With rev-vdW-DF2, we obtain for the band of the bend of SiH bonded to Ge and two Si (2 modes per cell) at the reacting site after the step H* + H* → H2(g) (at two bonded surface atoms (Si-H and Ge-H)) on H-covered Si(110) (1.3 nm² cell) (remark: not checked against measurements; the product may have lower forms) an infrared intensity (per cell, field normal to the surface) of 1.4 km/mol. With r2SCAN+rVV10, we obtain for the band of the symmetric C-H stretch of CH2 bonded to C and Si (one mode per cell) at the reacting site after the step O-H* + Si(nPr)(OMe)3 → O-Si(nPr)(OMe)2* + MeOH on amorphous SiO2 with 4.1 OH per nm² (1.5 nm² cell) (remark: not checked against measurements; one small patch, and a learned potential made the glass; the product may have lower forms) an infrared intensity (per cell, field normal to the surface) of 0.1 km/mol.